First-principles data

When NH3 adsorbed on a full inhibitor layer of (dimethylamino)trimethylsilane (bound by SiMe3(NMe2) + H* → SiC3H9* + C2H7N; 0.7 per nm²) on methylated amorphous SiO2 (a model of SiOCH), with 2.8 Si-CH3 and 1.4 OH per nm² (1.45 nm² cell) is calculated with transition-state theory on optB88-vdW//r2SCAN+rVV10 (remark: r2SCAN+rVV10 missed its lab check on layers' densities and losses; one patch of a glass that a learned potential made; the slab may have a lower form), the Arrhenius activation energy of molecular desorption (250 °C) is 0.32 eV, the log10 of the rate constant of molecular desorption in s⁻¹ (150 °C) is 10.2, the log10 of the rate constant of molecular desorption in s⁻¹ (250 °C) is 11.0, the log10 of the rate constant of molecular desorption in s⁻¹ (350 °C) is 11.5 and the log10 of the rate constant of molecular desorption in s⁻¹ (450 °C) is 11.8.
We ran transition-state theory on r2SCAN+rVV10 on bis(ethylbenzene)molybdenum adsorbed on a full inhibitor layer of acetic acid (bound by AcOH → C2H3O* + O* + ½ H2; 3.9 per nm²) on clean (110) facet of Mo (A = 1.54 nm² per cell) (remark: not checked against measurements; with estimated vibrations) and found that its Arrhenius activation energy of molecular desorption (250 °C) is 1.16 eV, its log10 of the prefactor of molecular desorption in s⁻¹ (250 °C) is 18.4, its log10 of the rate constant of molecular desorption in s⁻¹ (150 °C) is 4.6, its log10 of the rate constant of molecular desorption in s⁻¹ (250 °C) is 7.3 and its log10 of the rate constant of molecular desorption in s⁻¹ (350 °C) is 9.0.
We ran transition-state theory on r2SCAN+rVV10 on WF6 adsorbed on clean (0001) facet of Ru (A = 1.01 nm² per cell) and found that its Arrhenius activation energy of molecular desorption (250 °C) is 1.20 eV, its log10 of the prefactor of molecular desorption in s⁻¹ (250 °C) is 17.0, its log10 of the rate constant of molecular desorption in s⁻¹ (150 °C) is 2.6, its log10 of the rate constant of molecular desorption in s⁻¹ (250 °C) is 5.4, its log10 of the rate constant of molecular desorption in s⁻¹ (350 °C) is 7.2 and its log10 of the rate constant of molecular desorption in s⁻¹ (450 °C) is 8.5.
We ran transition-state theory on r2SCAN+rVV10 on aniline adsorbed on bare Cu(110) (1.08 nm² cell) and found that its Arrhenius activation energy of molecular desorption (250 °C) is 1.62 eV, its log10 of the prefactor of molecular desorption in s⁻¹ (250 °C) is 18.0, its log10 of the rate constant of molecular desorption in s⁻¹ (150 °C) is -1.3, its log10 of the rate constant of molecular desorption in s⁻¹ (250 °C) is 2.4, its log10 of the rate constant of molecular desorption in s⁻¹ (350 °C) is 4.9 and its log10 of the rate constant of molecular desorption in s⁻¹ (450 °C) is 6.7.
We ran transition-state theory on rev-vdW-DF2//r2SCAN+rVV10 on (cyclopentadienyl)tris(dimethylamido)hafnium adsorbed on a full inhibitor layer of butanoic acid (bound by nPrCOOH → C4H7O* + O* + ½ H2; 4.0 per nm²) on bare W(110) (1.48 nm² cell) (remark: not checked against measurements; with estimated vibrations) and found that its Arrhenius activation energy of molecular desorption (250 °C) is 0.76 eV, its log10 of the rate constant of molecular desorption in s⁻¹ (150 °C) is 10.0, its log10 of the rate constant of molecular desorption in s⁻¹ (250 °C) is 11.8 and its log10 of the rate constant of molecular desorption in s⁻¹ (350 °C) is 12.9.
When HfCl4 adsorbed on a full inhibitor layer of trimethoxy(phenyl)silane (bound by SiPh(OMe)3 + H* → SiC8H11O2* + CH4O; 2.5 per nm²) on amorphous HfO$_2$ with 6.7×10¹⁴ OH/cm² (A = 1.19 nm² per cell) is calculated with transition-state theory on optB88-vdW//r2SCAN+rVV10 (remark: not checked against measurements; one patch of a glass that a learned potential made; with estimated vibrations), the Arrhenius activation energy of molecular desorption (250 °C) is 0.94 eV, the log10 of the rate constant of molecular desorption in s⁻¹ (150 °C) is 7.5, the log10 of the rate constant of molecular desorption in s⁻¹ (250 °C) is 9.7 and the log10 of the rate constant of molecular desorption in s⁻¹ (350 °C) is 11.1.
When MoCl5 adsorbed on a full inhibitor layer of acetic acid (bound by AcOH → C2H3O2* + ½ H2; 6.8 per nm²) on clean (0001) facet of Co (A = 1.47 nm² per cell) is calculated with transition-state theory on r2SCAN+rVV10 (remark: not checked against measurements; each molecule is taken to wait as the bound ion; the adsorbed precursor is ionized, so this holds only at about one per cell; with estimated vibrations), the Arrhenius activation energy of molecular desorption (400 °C) is 1.65 eV, the log10 of the prefactor of molecular desorption in s⁻¹ (400 °C) is 16.8, the log10 of the rate constant of molecular desorption in s⁻¹ (250 °C) is 0.9, the log10 of the rate constant of molecular desorption in s⁻¹ (400 °C) is 4.5 and the log10 of the rate constant of molecular desorption in s⁻¹ (550 °C) is 6.7.
When MoF6 adsorbed on a full inhibitor layer of butylphosphonic acid (bound by BuPO3H2 + OH* → PC4H10O3* + H2O; 5.4 per nm²), less one molecule per cell, on amorphous Al2O3 with 7.2 OH per nm² (1.11 nm² cell) is calculated with transition-state theory on HSE06-D3(BJ)//r2SCAN+rVV10 (remark: not checked against measurements; one patch of a glass that a learned potential made; the reference layer relaxed to a lower form; the slab has a lower form; with estimated vibrations), the Arrhenius activation energy of molecular desorption (400 °C) is 0.75 eV, the log10 of the rate constant of molecular desorption in s⁻¹ (250 °C) is 8.0, the log10 of the rate constant of molecular desorption in s⁻¹ (400 °C) is 9.7 and the log10 of the rate constant of molecular desorption in s⁻¹ (550 °C) is 10.7.